Calculated properties

Task: estimate the Ziman's formula (on r²SCAN's electron-phonon coupling, with PBEsol's spin-orbit correction) result for Pb3CuZr5 (space group P63/mcm, hexagonal).
Answer: rise of the phonon-limited resistivity with temperature at 300 K in r2SCAN, with any correction for spin-orbit coupling 0.350 % per K

Task: estimate the Ziman's formula (on r²SCAN's electron-phonon coupling, with PBEsol's spin-orbit correction) result for CuPd8Sb2 (space group Immm, orthorhombic).
Answer: rise of the phonon-limited resistivity with temperature at 300 K in r2SCAN, with any correction for spin-orbit coupling 0.348 % per K

Q: What does Ziman's formula (on r²SCAN's electron-phonon coupling, with PBEsol's spin-orbit correction) give for SnIr2Sr2 (space group Immm, orthorhombic) (spin-orbit: if heavy)?
A: The rise of the phonon-limited resistivity with temperature at 300 K in r2SCAN, with any correction for spin-orbit coupling is 0.345 % per K.

Task: estimate the Ziman's formula (on r²SCAN's electron-phonon coupling, with PBEsol's spin-orbit correction) result for In5Te6 (space group C2/m, monoclinic).
Answer: rise of the phonon-limited resistivity with temperature at 300 K in r2SCAN, with any correction for spin-orbit coupling 0.342 % per K

Task: estimate the Ziman's formula (on r²SCAN's electron-phonon coupling, with PBEsol's spin-orbit correction) result for Hf5Sc (space group P-62m, hexagonal).
Answer: rise of the phonon-limited resistivity with temperature at 300 K in r2SCAN, with any correction for spin-orbit coupling 0.350 % per K

Q: What does Ziman's formula (on r²SCAN's electron-phonon coupling, with PBEsol's spin-orbit correction) give for Ni3Ti-type Pt3Hf?
A: The rise of the phonon-limited resistivity with temperature at 300 K in r2SCAN, with any correction for spin-orbit coupling is 0.351 % per K.

Q: What does Ziman's formula (on r²SCAN's electron-phonon coupling, with PBEsol's spin-orbit correction) give for Ba2PtGe3 (space group Fmmm)?
A: The rise of the phonon-limited resistivity with temperature at 300 K in r2SCAN, with any correction for spin-orbit coupling is 0.348 % per K.

Q: What does Ziman's formula (on r²SCAN's electron-phonon coupling, with PBEsol's spin-orbit correction) give for MoTa3 (space group Immm, orthorhombic)?
A: The rise of the phonon-limited resistivity with temperature at 300 K in r2SCAN, with any correction for spin-orbit coupling is 0.358 % per K.

Task: estimate the Ziman's formula (on r²SCAN's electron-phonon coupling, with PBEsol's spin-orbit correction) result for ReZrSi (space group P-62m, hexagonal).
Answer: rise of the phonon-limited resistivity with temperature at 300 K in r2SCAN, with any correction for spin-orbit coupling 0.392 % per K

Q: What does Ziman's formula (on r²SCAN's electron-phonon coupling, with PBEsol's spin-orbit correction) give for AlInAu (space group P4/nmm, tetragonal)?
A: The rise of the phonon-limited resistivity with temperature at 300 K in r2SCAN, with any correction for spin-orbit coupling is 0.362 % per K.

Q: What does Ziman's formula (on r²SCAN's electron-phonon coupling, with PBEsol's spin-orbit correction) give for Au4Pd2Y (space group I4/mmm, tetragonal)?
A: The rise of the phonon-limited resistivity with temperature at 300 K in r2SCAN, with any correction for spin-orbit coupling is 0.343 % per K.

Task: estimate the Ziman's formula (on r²SCAN's electron-phonon coupling, with PBEsol's spin-orbit correction) result for SrPt3As (space group P4mm).
Answer: rise of the phonon-limited resistivity with temperature at 300 K in r2SCAN, with any correction for spin-orbit coupling 0.344 % per K

Q: What does Ziman's formula (on r²SCAN's electron-phonon coupling, with PBEsol's spin-orbit correction) give for Hf2ZrIrN (space group Cmcm)?
A: The rise of the phonon-limited resistivity with temperature at 300 K in r2SCAN, with any correction for spin-orbit coupling is 0.368 % per K.

Q: What does Ziman's formula (on r²SCAN's electron-phonon coupling, with PBEsol's spin-orbit correction) give for SnRh2La2 (space group C2/c, monoclinic)?
A: The rise of the phonon-limited resistivity with temperature at 300 K in r2SCAN, with any correction for spin-orbit coupling is 0.342 % per K.

Q: What does Ziman's formula (on r²SCAN's electron-phonon coupling, with PBEsol's spin-orbit correction) give for TaGe (space group Pnma, orthorhombic) (spin-orbit: if heavy)?
A: The rise of the phonon-limited resistivity with temperature at 300 K in r2SCAN, with any correction for spin-orbit coupling is 0.343 % per K.

Task: estimate the Ziman's formula (on r²SCAN's electron-phonon coupling, with PBEsol's spin-orbit correction) result for SnPd2K2 (space group P-3m1, trigonal).
Answer: rise of the phonon-limited resistivity with temperature at 300 K in r2SCAN, with any correction for spin-orbit coupling 0.341 % per K

Q: What does Ziman's formula (on r²SCAN's electron-phonon coupling, with PBEsol's spin-orbit correction) give for BiAuCa (space group F-43m, cubic)?
A: The rise of the phonon-limited resistivity with temperature at 300 K in r2SCAN, with any correction for spin-orbit coupling is 0.345 % per K.

Task: estimate the Ziman's formula (on r²SCAN's electron-phonon coupling, with PBEsol's spin-orbit correction) result for Ag3PtK2 (space group R-3m, rhombohedral).
Answer: rise of the phonon-limited resistivity with temperature at 300 K in r2SCAN, with any correction for spin-orbit coupling 0.342 % per K

Task: estimate the Ziman's formula (on r²SCAN's electron-phonon coupling, with PBEsol's spin-orbit correction) result for Sc5Sb4Te (space group Immm, orthorhombic).
Answer: rise of the phonon-limited resistivity with temperature at 300 K in r2SCAN, with any correction for spin-orbit coupling 0.370 % per K

Task: estimate the Ziman's formula (on r²SCAN's electron-phonon coupling, with PBEsol's spin-orbit correction) result for TaBSe (space group R-3m, rhombohedral).
Answer: rise of the phonon-limited resistivity with temperature at 300 K in r2SCAN, with any correction for spin-orbit coupling 0.410 % per K

Q: What does Ziman's formula (on r²SCAN's electron-phonon coupling, with PBEsol's spin-orbit correction) give for CuPtBa2 (space group R3m, rhombohedral)?
A: The rise of the phonon-limited resistivity with temperature at 300 K in r2SCAN, with any correction for spin-orbit coupling is 0.341 % per K.

Task: estimate the Ziman's formula (on r²SCAN's electron-phonon coupling, with PBEsol's spin-orbit correction) result for TaSiAs (space group P4/nmm, tetragonal).
Answer: rise of the phonon-limited resistivity with temperature at 300 K in r2SCAN, with any correction for spin-orbit coupling 0.378 % per K

Q: What does Ziman's formula (on r²SCAN's electron-phonon coupling, with PBEsol's spin-orbit correction) give for Hf5Ge3 (space group P63/mcm)?
A: The rise of the phonon-limited resistivity with temperature at 300 K in r2SCAN, with any correction for spin-orbit coupling is 0.354 % per K.

Task: estimate the Ziman's formula (on r²SCAN's electron-phonon coupling, with PBEsol's spin-orbit correction) result for Sc4AsTe3 (space group Cmmm, orthorhombic).
Answer: rise of the phonon-limited resistivity with temperature at 300 K in r2SCAN, with any correction for spin-orbit coupling 0.360 % per K

Task: estimate the Ziman's formula (on r²SCAN's electron-phonon coupling, with PBEsol's spin-orbit correction) result for Ta5As4 (space group I4/m, tetragonal).
Answer: rise of the phonon-limited resistivity with temperature at 300 K in r2SCAN, with any correction for spin-orbit coupling 0.363 % per K

Q: What does Ziman's formula (on r²SCAN's electron-phonon coupling, with PBEsol's spin-orbit correction) give for Pt2Au (space group P-3m1)?
A: The rise of the phonon-limited resistivity with temperature at 300 K in r2SCAN, with any correction for spin-orbit coupling is 0.346 % per K.

Task: estimate the Ziman's formula (on r²SCAN's electron-phonon coupling, with PBEsol's spin-orbit correction) result for Rh4Zn3Sn (space group P4/mmm).
Answer: rise of the phonon-limited resistivity with temperature at 300 K in r2SCAN, with any correction for spin-orbit coupling 0.358 % per K

Task: estimate the Ziman's formula (on r²SCAN's electron-phonon coupling, with PBEsol's spin-orbit correction) result for MnP-type ZrTe.
Answer: rise of the phonon-limited resistivity with temperature at 300 K in r2SCAN, with any correction for spin-orbit coupling 0.356 % per K

Q: What does Ziman's formula (on r²SCAN's electron-phonon coupling, with PBEsol's spin-orbit correction) give for Zr2LuN3 (space group P-3m1, trigonal) (spin-orbit: if heavy)?
A: The rise of the phonon-limited resistivity with temperature at 300 K in r2SCAN, with any correction for spin-orbit coupling is 0.434 % per K.

Task: estimate the Ziman's formula (on r²SCAN's electron-phonon coupling, with PBEsol's spin-orbit correction) result for TaMo4 (space group I4/mmm).
Answer: rise of the phonon-limited resistivity with temperature at 300 K in r2SCAN, with any correction for spin-orbit coupling 0.381 % per K

Task: estimate the Ziman's formula (on r²SCAN's electron-phonon coupling, with PBEsol's spin-orbit correction) result for Pd6HfLa (space group P4/mmm, tetragonal).
Answer: rise of the phonon-limited resistivity with temperature at 300 K in r2SCAN, with any correction for spin-orbit coupling 0.350 % per K

Q: What does Ziman's formula (on r²SCAN's electron-phonon coupling, with PBEsol's spin-orbit correction) give for Sn3Ti2Si (space group Pmma, orthorhombic)?
A: The rise of the phonon-limited resistivity with temperature at 300 K in r2SCAN, with any correction for spin-orbit coupling is 0.376 % per K.